Computed values

N_O in a-InGaZnO₄ (cooling rate 270 K/ps), O site, d(O–Zn) = 1.87, 1.98 Å and d(O–In) = 2.08, 2.22 Å in the pristine structure
functional: HISS
remark: a learned potential made the glass; not checked against measurements, and a related check on crystals missed; a single hole may be bound too weakly; one site in one model; includes a lasting rearrangement of the glass
effective U of the defect: -0.19 eV